Crystal	Space group	Case	Functional	Remark	EA [eV]
WIrO4(100) surface	P-421m	9.2 Å film	DFT (LDA)	-	5.46
Ni3Cl5Br	Cm	nanosheet, 1 layer	vdW-DF2	doubtful	5.70